First-principles data

hcp Al [P63/mmc], +3.6% shear strain between [1-100] and [0001] by EAM (force field) (remark: without LO-TO splitting) → highest Γ-point phonon frequency 290 cm-1